First-principles data

crystal & case & functional & remark & average length of the stretching bonds [angstrom] \\
\hline
amorphous SiO$_2$ with 4.1 OH/nm² & band of the O-H stretch of hydrogen-bonded OH bonded to Si (one mode per cell) at the reacting site before the step O-H* + O-Ru(C5H5)* → (O)2Ru* + CpH (earlier: RuCp2 binds at O-H and loses Cp as CpH), slab model with a cell area of 1.5 nm² & PBEsol & one small patch, and a learned potential made the glass & 0.991 \\